Computed values

r2SCAN gives an O atom (neighbours Zn at 1.99 Å (which has 4 O), Zn at 2.04 Å (4 O), Zn at 2.08 Å (5 O), In at 2.20 Å (6 O); 2.51 Å from the defect) at interstitial H (charge -1; as H on metal; nearest metals Zn at 1.6 Å, Zn at 1.9 Å, In at 2.5 Å, Zn at 2.7 Å and In at 2.8 Å) in non-crystalline InGaZnO4 formed by cooling at 3 kelvin per picosecond (remark: not checked against measurements; a learned potential made the glass; usually not the lowest form at this charge; includes a lasting rearrangement of the glass; without the cell's charged background, about 0.2 eV higher per unit of positive charge; with the core hole its sign may differ) an initial-state ΔBE(O 1s) vs. the O mean in the defect-free film of -0.25 eV and an initial-state oxygen 1s core-electron binding energy minus that of the same atom without the defect of -0.28 eV.